Computed values

## thallium tin sulfide (Tl$_{2}$Sn$_{2}$S$_{3}$) [C2/c]
r2SCAN+rVV10 results
shear modulus of elasticity: 11 GPa
Young's modulus: 29 GPa

## terbium titanium silicide (TbTiSi) [P4/nmm]
r2SCAN meta-GGA results
shear modulus of elasticity: 59 GPa
Young's modulus: 146 GPa

## Rb2Se3 [Cmc21]
r2SCAN+rVV10 results
shear modulus of elasticity: 10 GPa
Young's modulus: 25 GPa

## BiScSe3 [P21/m]
r2SCAN meta-GGA results
shear modulus of elasticity: 15 GPa
Young's modulus: 37 GPa

## lanthanum rhenium oxide (La$_{2}$ReO$_{5}$) [I4/m]
r2SCAN meta-GGA results
shear modulus of elasticity: 61 GPa
Young's modulus: 160 GPa

## zinc gallium vanadium oxide (Zn$_{2}$GaV$_{3}$O$_{11}$) [P-1]
r2SCAN meta-GGA results
shear modulus of elasticity: 42 GPa
Young's modulus: 114 GPa

## BaZnS2 [Pnma]
r2SCAN+rVV10 results
shear modulus of elasticity: 28 GPa
Young's modulus: 72 GPa

## USb2O6 [C2/m]
r2SCAN+D4 results
shear modulus of elasticity: 37 GPa
Young's modulus: 87 GPa

## lanthanum iridium chloride (La$_{4}$Ir$_{2}$Cl) [R-3m]
r2SCAN meta-GGA results
shear modulus of elasticity: 15 GPa
Young's modulus: 39 GPa

## lanthanum iron oxide (La$_{3}$FeO$_{6}$) [Cmc2$_{1}$]
r2SCAN+U results
shear modulus of elasticity: 47 GPa
Young's modulus: 125 GPa

## zinc-blende ZnPo
r2SCAN+rVV10 results
shear modulus of elasticity: 20 GPa
Young's modulus: 52 GPa

## beta-MoGe2 [I4/mmm]
r2SCAN meta-GGA results
shear modulus of elasticity: 152 GPa
Young's modulus: 354 GPa

## magnesium mercury selenide (MgHgSe$_{2}$) [P-4m2]
r2SCAN+rVV10 results
shear modulus of elasticity: 14 GPa
Young's modulus: 40 GPa

## strontium ruthenium oxide (SrRuO$_{4}$) [I4$_{1}$/a]
r2SCAN meta-GGA results
shear modulus of elasticity: 27 GPa
Young's modulus: 73 GPa

## Lu3Si4 [Immm]
r2SCAN meta-GGA results
shear modulus of elasticity: 67 GPa
Young's modulus: 165 GPa

## lutetium sesquitelluride [Fddd]
r2SCAN+rVV10 results
shear modulus of elasticity: 27 GPa
Young's modulus: 66 GPa